Crystal & Symmetry & Theory & Result & experiment \\
\hline
TiWO4 & Pc & r2SCAN & crystallographic density D$_x$ 8.109 g/cc; mean nearest-neighbor separation 2.002 angstrom; lattice constant a 4.918 angstrom; lattice parameter b 4.883 angstrom; c-axis length 5.165 angstrom; cell angle beta (conventional cell) 102.5 degrees & - \\
Nb2 P2 S1 Se1 & C2, monoclinic & PBEsol & crystallographic density D$_x$ 6.051 g/cc; mean nearest-neighbor separation 2.482 angstrom; average distance from Se to its 4 nearest neighbors 2.645 angstrom; average distance from S to its 4 nearest neighbors 2.638 angstrom & - \\
Cr2MoWN4 & P2/m & PBEsol & crystallographic density D$_x$ 10.24 g/cc; mean nearest-neighbor separation 2.055 angstrom; average distance from Mo to its 6 nearest neighbors 2.155 angstrom; average distance from W to its 6 nearest neighbors 2.148 angstrom & - \\
ordered CdTe$_{0.5}$Se$_{0.5}$ & P4/mmm, tetragonal & PBEsol & crystallographic density D$_x$ 7.223 g/cc; mean nearest-neighbor separation 2.915 angstrom; average distance from Te to its 6 nearest neighbors 2.916 angstrom; average distance from Se to its 6 nearest neighbors 2.916 angstrom & - \\
MgCd3SSeTe2 & Pmm2 & PBEsol & crystallographic density D$_x$ 5.091 g/cc; mean nearest-neighbor separation 2.625 angstrom; lattice constant a 4.397 angstrom; lattice parameter b 8.781 angstrom; c-axis length 6.147 angstrom; average distance from Cd to its 4 nearest neighbors 2.705 angstrom & - \\
C2 Ge2 Pb1 Sn3 & R3m, rhombohedral & PBEsol & crystallographic density D$_x$ 7.026 g/cc; mean nearest-neighbor separation 2.333 angstrom; lattice constant a 3.490 angstrom; c-axis length 49.24 angstrom; mean shortest distance from Pb to any other atom 2.465 angstrom; mean shortest distance from Sn to any other atom 2.148 angstrom & - \\
CoTiO3 & R-3 & r2SCAN & crystallographic density D$_x$ 5.044 g/cc; mean nearest-neighbor separation 1.905 angstrom; lattice constant a 5.051 angstrom; c-axis length 13.84 angstrom; average distance from Co to its 6 nearest neighbors 2.095 angstrom & density = 5 g/cm³ (rhombohedral, 298 K), a = 5.066, c = 13.918 Å (ilmenite type, 298 K, X-ray diffraction) \\
ordered Mg$_{0.5}$Cd$_{0.5}$O & P4/mmm, tetragonal & r2SCAN & crystallographic density D$_x$ 6.020 g/cc; mean nearest-neighbor separation 2.266 angstrom; average distance from Mg to its 6 nearest neighbors 2.266 angstrom; average distance from Cd to its 6 nearest neighbors 2.266 angstrom & - \\
As3 Ga3 In2 N2 & C2, monoclinic & PBEsol & crystallographic density D$_x$ 5.995 g/cc; mean nearest-neighbor separation 2.155 angstrom; lattice constant a 11.80 angstrom; lattice parameter b 5.440 angstrom; c-axis length 8.379 angstrom; cell angle beta (conventional cell) 134.6 degrees & - \\
HfGeSiN4 & Cc & PBEsol & crystallographic density D$_x$ 6.985 g/cc; mean nearest-neighbor separation 1.796 angstrom; lattice constant a 7.079 angstrom; lattice parameter b 10.14 angstrom; c-axis length 5.651 angstrom; cell angle beta (conventional cell) 128.2 degrees & - \\
TiAl5 & P-62m & PBE & crystallographic density D$_x$ 3.059 g/cc; mean nearest-neighbor separation 2.838 angstrom; lattice constant a 4.949 angstrom; c-axis length 4.677 angstrom; average distance from Ti to its 12 nearest neighbors 2.854 angstrom; average distance from Al to its 12 nearest neighbors 2.861 angstrom & - \\
C3 Ge2 Si3 & P3m1, trigonal & PBE & crystallographic density D$_x$ 3.900 g/cc; mean nearest-neighbor separation 1.911 angstrom; lattice constant a 3.105 angstrom; c-axis length 13.54 angstrom; average distance from Ge to its 4 nearest neighbors 2.459 angstrom; average distance from C to its 4 nearest neighbors 1.920 angstrom & - \\
O3 Sc4 Se3 & R32, rhombohedral & PBE & crystallographic density D$_x$ 4.429 g/cc; mean nearest-neighbor separation 2.310 angstrom; lattice constant a 5.966 angstrom; c-axis length 16.96 angstrom; average distance from Se to its 4 nearest neighbors 2.675 angstrom & - \\
ordered Al$_{0.5}$In$_{0.5}$ & P4/mmm, tetragonal & PBEsol & crystallographic density D$_x$ 5.568 g/cc; mean nearest-neighbor separation 3.027 angstrom; average distance from Al to its 12 nearest neighbors 3.107 angstrom; average distance from In to its 12 nearest neighbors 3.107 angstrom & - \\
BPS3O & P1 & PBEsol & crystallographic density D$_x$ 2.542 g/cc; mean nearest-neighbor separation 1.722 angstrom; lattice constant a 4.931 angstrom; lattice parameter b 5.175 angstrom; c-axis length 5.193 angstrom; average distance from O to its 2 nearest neighbors 1.526 angstrom & - \\
Al8 As3 In2 P5 Sb2 & Cm, monoclinic & r2SCAN & crystallographic density D$_x$ 3.735 g/cc; mean nearest-neighbor separation 2.436 angstrom; lattice constant a 21.20 angstrom; lattice parameter b 4.059 angstrom; c-axis length 11.48 angstrom; cell angle beta (conventional cell) 105.8 degrees & - \\